1. amorphous HfO2 with 6.7×10¹⁴ OH/cm², MoCl5 adsorbed on a full inhibitor layer of acetylacetone (enol) (bound by Hacac + OH* → C5H7O2* + H2O; 3.3 per nm²), A = 1.19 nm² per cell: rev-vdW-DF2//r2SCAN+rVV10 (remark: not checked against measurements; an electron may have moved between the precursor and the surface; one patch of a glass that a learned potential made; the adsorbed precursor is ionized, so this holds only at about one per cell) molecular adsorption energy (negative if bound) -0.84 eV
2. bare W(110) surface, reaction Mo(cht)(CO)3 → C10H7MoO3* + H* (by C-H scission; Mo(cht)(CO)3 = tricarbonyl(cycloheptatriene)molybdenum) at a full inhibitor layer of butanal (bound by butanal → C4H7O* + ½ H2; 4.0 per nm²), less one molecule per cell,, lateral cell area 1.48 nm², under 10 Pa of gas: transition-state theory on r2SCAN+rVV10 (remark: not checked against measurements; the inhibitors move aside, over an unknown barrier; with estimated vibrations) log10 of the prefactor of the reaction from the adsorbed state in s⁻¹ (250 °C) 13.1, log10 of the rate constant of the reaction from the adsorbed state in s⁻¹ (250 °C) -17.0
3. methylated amorphous SiO2 (a model of SiOCH), with 2.8 Si-CH3 and 1.4 OH per nm², bis(1-dimethylamino-2-propoxo)copper adsorbed on a full inhibitor layer of (dimethylamino)trimethylsilane (bound by SiMe3(NMe2) + H* → SiC3H9* + C2H7N; 0.7 per nm²), 1.45 nm² cell, gas at 10 Pa: transition-state theory on ωB97M-V//r2SCAN+rVV10 (remark: not checked against measurements; one patch of a glass that a learned potential made; the slab may have a lower form; with estimated vibrations) log10 of the equilibrium fractional coverage by the intact molecule, ignoring reactions (250 °C) -6.4
4. bare Cu(100) surface, reaction [C4H9S]* + Ru(EtCp)2 → EtCp* + [C4H9S]Ru(EtCp) (Ru(EtCp)2 = bis(ethylcyclopentadienyl)ruthenium) at a full inhibitor layer of butanethiol (bound by BuSH → C4H9S* + ½ H2; 5.9 per nm²), less one molecule per cell,, A = 1.01 nm² per cell: r2SCAN+rVV10 (remark: not checked against measurements; a higher saddle may lie on the way; an inhibitor lifts off the surface, over an unknown barrier; crowded by its periodic images; from a constrained structure, not a true saddle; includes a rearrangement of the surface; the reference layer relaxed to a lower form; the top may be a constrained point on the way into the layer) activation barrier (from the adsorbed state) 3.51 eV